First-principles data

MACE-MPA-0 (machine-learned potential) gives Ge5S2SeTe2 (space group I4mm) a lowest optical phonon at the zone centre (negative if imaginary) of -110.3 cm⁻¹.
PET-OMat-S (machine-learned potential) predicts that hafnium zirconium titanium oxide (Hf2ZrTiO8) (space group P-42m) has a lowest optical phonon at the zone centre (negative if imaginary) of 92.03 cm⁻¹.